Calculated properties

| Compound | Space group | System | Theory | Remark | Result | measured |
|---|---|---|---|---|---|---|
| V2Co2Au | P4/mbm, no. 127 | neutral vacancy on the Au sublattice, 30-atom cell | hybrid DFT (HSE06) | - | near-Fermi-level density of states (DOS, window half-width ≈ 0.4 eV) 0.557 states/eV per atom | - |
| Zn3Al | I4/mmm, no. 139 | neutral Zn antisite on the Al site, 32-atom cell | DFT (PBEsol) | - | near-Fermi-level density of states (DOS, window half-width ≈ 0.4 eV) 0.300 states/eV per atom | - |
| Si4CGe3 | Pmm2, no. 25 | - | GFN1-xTB (tight binding) | - | near-Fermi-level density of states (DOS, window half-width ≈ 0.4 eV) 0.087 states/eV per atom | - |
| PdCuZnAl | P4mm, no. 99 | - | vdW-DF3-opt2 | - | near-Fermi-level density of states (DOS, window half-width ≈ 0.4 eV) 0.271 states/eV per atom | - |
| Sn3Ge4 | P1, no. 1 | As-for-Sn substitution (site 2 of 6), 1 in 12 | DFT (PBEsol) | - | near-Fermi-level density of states (DOS, window half-width ≈ 0.4 eV) 0.178 states/eV per atom | - |
| A15 V3Ir | - | Pt-for-Ir substitution, 12.5% Pt | MS1 | - | near-Fermi-level density of states (DOS, window half-width ≈ 0.4 eV) 0.731 states/eV per atom | - |
| Ba2MoWO6 | Fm-3m, no. 225 | - | r²SCAN+SOC | - | near-Fermi-level density of states (DOS, window half-width ≈ 0.4 eV) 0.206 states/eV per atom; maximum local spin moment 1.931 μ_B; largest single-atom μ_orb (magnitude) 0.070 μ_B | - |
| Ca6RhPt | P-31c, no. 163 | neutral vacancy on the Rh sublattice, 32-atom cell | vdW-DF-cx | - | near-Fermi-level density of states (DOS, window half-width ≈ 0.4 eV) 0.568 states/eV per atom | - |
| Ba2GaTe4 | P21/m, no. 11 | Bi-for-Te substitution (site 2 of 3), 1 in 16 | hybrid DFT (HSE06) | doubtful: the k-mesh, or the interpolation on it, may be too coarse | near-Fermi-level density of states (DOS, window half-width ≈ 0.4 eV) 0.210 states/eV per atom | - |
| La4GeAs2 | I-42d, no. 122 | Pb-for-Ge substitution, 1 in 4 | MS-PBEl | - | near-Fermi-level density of states (DOS, window half-width ≈ 0.4 eV) 0.766 states/eV per atom | - |
| IrPt4Ni7 | P-3m1 | Pd substituting for Ni (site 1 of 4), 3.57% Pd | MS0 | - | near-Fermi-level density of states (DOS, window half-width ≈ 0.4 eV) 0.548 states/eV per atom; near-E_F spin polarization -21.66 %; net magnetic moment of the simulation cell (spin only) 28.33 μ_B; maximum local spin moment 1.154 μ_B | - |
| Ti3MnFe2 | P4/mmm, no. 123 | neutral vacancy on the Ti sublattice (next to 8 Fe), 24-atom cell | DFT (r2SCAN) | doubtful | near-Fermi-level density of states (DOS, window half-width ≈ 0.4 eV) 0.745 states/eV per atom; near-E_F spin polarization -45.29 %; maximum local spin moment 2.051 μ_B | - |
| Ni4Ag3In3 | P-3m1, no. 164 | Pb-for-In substitution (11-fold site), 1 in 9 | r²SCAN+SOC | - | near-Fermi-level density of states (DOS, window half-width ≈ 0.4 eV) 0.561 states/eV per atom | - |
| Ti2Rh6B | Fm-3m | - | hybrid DFT (HSE06) | - | near-Fermi-level density of states (DOS, window half-width ≈ 0.4 eV) 0.421 states/eV per atom | - |
| Ag3CuAl3 | I4mm, no. 107 | Pb-for-Ag substitution (next to 4 Ag, 5 Al and 4 Cu), 1 in 15 | r²SCAN+rVV10 | - | near-Fermi-level density of states (DOS, window half-width ≈ 0.4 eV) 0.315 states/eV per atom | - |
| Zr5SnGe2 | Fmmm, no. 69 | - | OFR2 | - | near-Fermi-level density of states (DOS, window half-width ≈ 0.4 eV) 0.969 states/eV per atom | - |
| L12 MnPt3 | Pm-3m, no. 221 | - | hybrid DFT (HSE06) | - | near-Fermi-level density of states (DOS, window half-width ≈ 0.4 eV) 0.509 states/eV per atom; maximum local spin moment 4.349 μ_B | ordered moment 3.6 μB (Cu3Au type, for Mn, 77 K, neutron diffraction and magnetization) |
| CaYIr4 | F-43m, no. 216 | neutral B interstitial, 24-atom cell | DFT (r2SCAN) | - | near-Fermi-level density of states (DOS, window half-width ≈ 0.4 eV) 0.657 states/eV per atom | - |
| iron disilicide (FeSi2) | P4/mmm, no. 123 | Al-for-Si substitution, 1 in 36 | hybrid DFT (HSE06) | - | near-Fermi-level density of states (DOS, window half-width ≈ 0.4 eV) 0.209 states/eV per atom | - |
| α-ditantalum carbide | P-3m1, no. 164 | Ge-for-C substitution, 1 in 9 | hybrid DFT (HSE06) | - | near-Fermi-level density of states (DOS, window half-width ≈ 0.4 eV) 0.221 states/eV per atom | - |
| Mg2YSnN | P4/mmm | neutral Mg-on-Y antisite, 30-atom cell | DFT (PBEsol) | - | near-Fermi-level density of states (DOS, window half-width ≈ 0.4 eV) 0.124 states/eV per atom | - |
| Fr2CrSe2 | Ibam, no. 72 | - | DFT (PBEsol) | - | near-Fermi-level density of states (DOS, window half-width ≈ 0.4 eV) 0.481 states/eV per atom; near-E_F spin polarization 99.73 %; maximum local spin moment 3.458 μ_B | - |
| V11Fe | Immm, no. 71 | - | HISS | - | near-Fermi-level density of states (DOS, window half-width ≈ 0.4 eV) 1.030 states/eV per atom | - |
| TiCuAl6 | P4/mmm, no. 123 | Mg-for-Ti substitution, 1 in 4 | DFT (r2SCAN) | - | near-Fermi-level density of states (DOS, window half-width ≈ 0.4 eV) 0.431 states/eV per atom | - |
| La2Pd2PAsO2 | P4mm | neutral As-on-P antisite, 32-atom cell | optB86b-vdW | - | near-Fermi-level density of states (DOS, window half-width ≈ 0.4 eV) 0.412 states/eV per atom | - |
| Rh6B2Sn3Bi2 | P-62m, no. 189 | neutral vacancy on the Bi sublattice, 26-atom cell | DFT (PBEsol) | - | near-Fermi-level density of states (DOS, window half-width ≈ 0.4 eV) 0.392 states/eV per atom | - |
| BaPtBiO6 | P312, no. 149 | - | optB86b-vdW | - | near-Fermi-level density of states (DOS, window half-width ≈ 0.4 eV) 0.622 states/eV per atom | - |
| La2Ag3GaAl4 | P-4m2, no. 115 | Ge-for-Ga substitution, 1 in 4 | DFT (PBEsol) | - | near-Fermi-level density of states (DOS, window half-width ≈ 0.4 eV) 0.466 states/eV per atom | - |
| IrPdNi2Si2 | P4mm, no. 99 | - | HISS | - | near-Fermi-level density of states (DOS, window half-width ≈ 0.4 eV) 0.245 states/eV per atom | - |
| Au4In3Sb | I4/mmm, no. 139 | Al-for-In substitution (site 1 of 2), 1 in 12 | DFT (PBEsol) | doubtful | near-Fermi-level density of states (DOS, window half-width ≈ 0.4 eV) 0.339 states/eV per atom | - |
| Ba2ScPbO6 | Fm-3m, no. 225 | neutral H interstitial, 40-atom cell | DFT (PBEsol) | doubtful: the cell isn't fully relaxed | near-Fermi-level density of states (DOS, window half-width ≈ 0.4 eV) 0.737 states/eV per atom | - |
| disilicon carbide (Si2C) | I-4m2, no. 119 | As-for-Si substitution (next to 4 C), 1 in 20 | PBEsol+SOC | - | near-Fermi-level density of states (DOS, window half-width ≈ 0.4 eV) 0.220 states/eV per atom | - |